formula & space group & system & functional & remark & result \\
\hline
Cu2Au2Ag & C2/c & - & LDA (VWN) & - & DOS near E$_{F}$ (about ±0.2 eV) 0.275 states/eV per atom \\
C2 Sc3 Se2 Y1 & P3m1 & - & DFT-LDA & - & DOS near E$_{F}$ (about ±0.2 eV) 0.103 states/eV per atom \\
tantalum titanium nitride Ta$_{2}$Ti$_{3}$N$_{5}$ & P-6m2 & - & HSE06 hybrid DFT & - & DOS near E$_{F}$ (about ±0.2 eV) 0.137 states/eV per atom; spin polarisation in the vicinity of the Fermi level -75.45 %; maximum local spin moment 0.635 μ_B \\
intermetallic ZrAg$_{5}$ & P4/mmm & - & DFT-LDA & - & DOS near E$_{F}$ (about ±0.2 eV) 0.476 states/eV per atom \\
intermetallic Nb$_{5}$Cr & Cmmm & - & WC & - & DOS near E$_{F}$ (about ±0.2 eV) 1.287 states/eV per atom \\
ZrPd3Au2 & Cmmm & - & OFR2 & - & DOS near E$_{F}$ (about ±0.2 eV) 0.352 states/eV per atom \\
intermetallic Y$_{2}$HfTi$_{3}$Ir$_{4}$ & C222 & under uniaxial strain of +1.6% in the [100] direction, other dimensions fixed & GGA-PBEsol & - & DOS near E$_{F}$ (about ±0.2 eV) 0.982 states/eV per atom; strain energy E$_{s}$ 3.251 meV per atom; tension-positive uniaxial stress 3.289 GPa \\
MgSn3S2Se2 & R3m & - & r2SCAN+SOC & - & DOS near E$_{F}$ (about ±0.2 eV) 0.026 states/eV per atom \\
ordered PtSe$_{1.5}$Te$_{0.5}$ & P3m1 & +1% [1-100] uniaxial strain & optB88-vdW & - & DOS near E$_{F}$ (about ±0.2 eV) 0.298 states/eV per atom; strain energy E$_{s}$ 0.778 meV per atom; tension-positive uniaxial stress 1.044 GPa \\
intermetallic VZn$_{2}$ & P6/mmm & constrained to the VCu$_{2}$ lattice & v2-sregTM & - & DOS near E$_{F}$ (about ±0.2 eV) 0.829 states/eV per atom; mean Fermi velocity ⟨v$_{F}$⟩ 3.543 10⁵ m/s; spin polarisation in the vicinity of the Fermi level 32.00 %; maximum local spin moment 1.148 μ_B \\
C1 La1 Mo2 Si2 & P4/mmm & - & HSE06 hybrid DFT & - & DOS near E$_{F}$ (about ±0.2 eV) 0.343 states/eV per atom; VRH shear modulus G 116.8 GPa; E$_{Hill}$ 289.1 GPa; c$_{11}$ 416.5 GPa; c$_{12}$ 101.5 GPa; c$_{13}$ 80.62 GPa \\
C4 Si3 W1 & Amm2 & under biaxial strain of -4.5% in the (001) plane & r2SCAN meta-GGA & - & DOS near E$_{F}$ (about ±0.2 eV) 0.174 states/eV per atom; strain energy E$_{s}$ 57.04 meV per atom; mean in-plane stress σ$_{∥}$ (positive = tensile) -19.35 GPa \\
NiAlH6 & R-3 & - & DFT-LDA & - & DOS near E$_{F}$ (about ±0.2 eV) 0.135 states/eV per atom \\
barium strontium zinc germanide BaSrZnGe & R3m & - & GGA-PBEsol & - & DOS near E$_{F}$ (about ±0.2 eV) 0.515 states/eV per atom; mean Fermi velocity ⟨v$_{F}$⟩ 2.591 10⁵ m/s; VRH shear modulus G 14.46 GPa; E$_{Hill}$ 36.30 GPa; c$_{11}$ 71.58 GPa; c$_{12}$ 12.72 GPa \\
intermetallic RhCu$_{3}$ & Pmmm & constrained to the AuCu$_{3}$ lattice & r2SCAN meta-GGA & doubtful: the cells may be in different spin or electronic states, so their differences needn't come from the stated change & DOS near E$_{F}$ (about ±0.2 eV) 0.709 states/eV per atom; mean Fermi velocity ⟨v$_{F}$⟩ 3.801 10⁵ m/s; direction-averaged Drude plasma frequency 5.552 eV; direction-averaged ρλ 8.477 10⁻¹⁶ Ω m² \\
intermetallic W$_{4}$Pt & R-3m & constrained to the V$_{4}$Pt lattice & r2SCAN meta-GGA & - & DOS near E$_{F}$ (about ±0.2 eV) 0.725 states/eV per atom; direction-averaged Drude plasma frequency 6.001 eV; in-plane Drude plasma frequency 5.552 eV; direction-averaged ρλ 7.388 10⁻¹⁶ Ω m²; basal-plane ρλ 8.412 10⁻¹⁶ Ω m²; ρ × λ parallel to the c axis 5.941 10⁻¹⁶ Ω m² \\
Al1 As3 In4 Sb2 & R3m & under biaxial strain of +0.75% in the (0001) plane & optB88-vdW & - & DOS near E$_{F}$ (about ±0.2 eV) 0.040 states/eV per atom \\
Ge1 Ni1 Sb1 & R-3m & constrained to the NiSnSb lattice & GGA-PBEsol & - & DOS near E$_{F}$ (about ±0.2 eV) 0.611 states/eV per atom; direction-averaged Drude plasma frequency 5.610 eV; in-plane Drude plasma frequency 5.453 eV; Drude plasma energy ħω_p along the c axis 5.912 eV; direction-averaged ρλ 10.58 10⁻¹⁶ Ω m²; basal-plane ρλ 11.11 10⁻¹⁶ Ω m² \\
intermetallic CoPtCu & Imm2 & - & DFT-LDA & - & DOS near E$_{F}$ (about ±0.2 eV) 1.041 states/eV per atom; mean Fermi velocity ⟨v$_{F}$⟩ 2.880 10⁵ m/s; spin polarisation in the vicinity of the Fermi level -67.15 %; maximum local spin moment 1.642 μ_B \\
hafnium niobium carbide HfNbC$_{2}$ & R-3m & under biaxial strain of +2% in the (11-20) plane & HSEsol & doubtful: the average over energy may be far from the value at the Fermi level itself, and can even change the other way & DOS near E$_{F}$ (about ±0.2 eV) 0.281 states/eV per atom \\
NbB2 & Pmmn & - & r2SCAN meta-GGA & - & DOS near E$_{F}$ (about ±0.2 eV) 0.552 states/eV per atom; direction-averaged Drude plasma frequency 4.339 eV; direction-averaged ρλ 10.80 10⁻¹⁶ Ω m² \\
tungsten vanadium nitride WV$_{2}$N & C2/m & - & HSE06 hybrid DFT & - & DOS near E$_{F}$ (about ±0.2 eV) 0.503 states/eV per atom; mean Fermi velocity ⟨v$_{F}$⟩ 5.143 10⁵ m/s \\
Ge1 Si1 Sn1 & P-3m1 & under biaxial strain of +4.5% in the (0001) plane & HSE06 hybrid DFT & - & DOS near E$_{F}$ (about ±0.2 eV) 0.037 states/eV per atom \\
intermetallic AlNi$_{2}$ & I4/mmm & - & r2SCAN meta-GGA & - & DOS near E$_{F}$ (about ±0.2 eV) 0.620 states/eV per atom; mean Fermi velocity ⟨v$_{F}$⟩ 3.848 10⁵ m/s \\
Ge2 La1 Si1 Ti1 & I-4m2 & - & GGA-PBEsol & - & DOS near E$_{F}$ (about ±0.2 eV) 0.742 states/eV per atom; VRH shear modulus G 47.79 GPa; E$_{Hill}$ 122.1 GPa; c$_{11}$ 146.2 GPa; c$_{12}$ 90.66 GPa; c$_{13}$ 65.51 GPa \\
ordered Mg$_{1.5}$Zn$_{0.5}$Ag & P4/mmm & - & r2SCAN meta-GGA & - & DOS near E$_{F}$ (about ±0.2 eV) 0.283 states/eV per atom; direction-averaged Drude plasma frequency 7.766 eV; in-plane Drude plasma frequency 7.928 eV; Drude plasma energy ħω_p along the c axis 7.430 eV; direction-averaged ρλ 10.54 10⁻¹⁶ Ω m²; basal-plane ρλ 10.09 10⁻¹⁶ Ω m² \\
SrCu3Ga & I4mm & - & DFT-LDA & - & DOS near E$_{F}$ (about ±0.2 eV) 0.447 states/eV per atom \\
α-Ti & - & -0.8% [1-100] uniaxial strain & vdW-DF3-opt2 & - & DOS near E$_{F}$ (about ±0.2 eV) 1.142 states/eV per atom; mean Fermi velocity ⟨v$_{F}$⟩ 2.677 10⁵ m/s; strain energy E$_{s}$ 0.530 meV per atom; tension-positive uniaxial stress -1.111 GPa \\
Eu2BiSb2 & Immm & - & GGA-PBEsol & doubtful & DOS near E$_{F}$ (about ±0.2 eV) 1.818 states/eV per atom \\
niobium titanium ruthenium carbide NbTiRuC & P-6m2 & - & HSE06 hybrid DFT & - & DOS near E$_{F}$ (about ±0.2 eV) 0.445 states/eV per atom \\
cobalt nickel phosphide CoNiP & P4/nmm & - & GGA-PBEsol & - & DOS near E$_{F}$ (about ±0.2 eV) 0.245 states/eV per atom; VRH shear modulus G 80.61 GPa; E$_{Hill}$ 216.2 GPa; c$_{11}$ 330.6 GPa; c$_{12}$ 161.2 GPa; c$_{13}$ 154.9 GPa \\
intermetallic HfScIn & P4/nmm & - & GGA-PBEsol & - & DOS near E$_{F}$ (about ±0.2 eV) 0.870 states/eV per atom \\